When SiMe3Cl adsorbed on Si(111), with one F on each top Si atom (coverage 0.87 per nm², intact) is calculated with r2SCAN+rVV10 (remark: an idealized termination), the shortest nonbonded distance from adsorbate Cl to surface F is 3.22 Å.